Simulation summary

formula  space group  observed  theory  calculated energy band gap [eV]
CdAlSbS  Pmn2_1  -  DFT-HSE06  1.39
LiNbO3-type ZnSnO3  R3c  band gap = 3.4 eV  r2SCANh  3.00
Ga7Te10  R32  -  DFT-HSE06  1.59
WMo8  I4/mmm  -  DFT-r2SCAN  0.00